{"formula": "Al2O3/In0.5Ga0.5As(110) interface", "case": "As atom (bonded to 1 Si at 2.34 Å, 1 Ga at 2.53 Å and 1 In at 2.72 Å; bonded to the added Si; 0.6 Å into the In0.5Ga0.5As from the interface) at a Ga dangling bond (backed by three As) with Si in place of the Ga (charge +2; 1.4 Å into the In0.5Ga0.5As from the interface) in a stack", "xc": "r²SCAN ΔSCF on HSE06 geometries", "remark": "atoms' shifts narrowly missed their lab check; one small model of the interface; the alloy is an ordered stand-in", "As 3d binding energy minus its average over interior sites of the In0.5Ga0.5As without the defect [eV]": 0.75}
{"formula": "AlAs", "case": "Be-H pair (Be_{Al}–H_{i}), charge 0, atom: As with 1 Be at 2.23 Å and 3 Al at 2.46 Å, 2.2 Å from the defect", "xc": "PBEsol ΔSCF on r²SCAN geometries", "remark": "such values missed their lab check; one k-point can split like atoms by about 0.3 eV", "ΔBE(As 3d) vs. defect-free bulk [eV]": -0.11}
{"formula": "CuAu-I ordered InGaAs2", "sg": "P-4m2", "case": "Au on Ga's site, In and Ga in alternate (001) planes (the real alloy is mostly random), charge 0, atom: As with 1 Ga at 2.43 Å, 1 Au at 2.52 Å and 2 In at 2.64 Å, 2.5 Å from the defect", "xc": "HSE06 ΔSCF on r²SCAN geometries", "remark": "such values missed their lab check; one k-point can split like atoms by about 0.3 eV; less sure, as charge may have moved towards the hole", "ΔBE(As 3d) vs. defect-free bulk [eV]": -0.07}
{"formula": "GaAs", "case": "Be-O pair (Be_{Ga}–O_{As}), charge 0, atom: As with 1 Be at 2.21 Å and 3 Ga at 2.45 to 2.46 Å, 2.2 Å from the defect", "xc": "HSE06 ΔSCF on r²SCAN geometries", "remark": "such values missed their lab check; one k-point can split like atoms by about 0.3 eV", "ΔBE(As 3d) vs. defect-free bulk [eV]": -0.17}
{"formula": "In-terminated InAs(001)/HfO2 heterostructure", "case": "As atom (bonded to 1 Si at 2.42 Å and 3 In at 2.67 to 2.74 Å; bonded to the added Si; 1.9 Å into the InAs from the interface) at an In dangling bond (backed by two As and one O) with Si in place of the In (charge +1; spin moment 1 μB; 0.1 Å into the InAs from the interface) in a stack", "xc": "HSE06 ΔSCF", "remark": "atoms' shifts narrowly missed their lab check; one small model of the interface; the mean of any spin-split line", "As 3d CLS vs. the same atom with the defect absent [eV]": 0.21}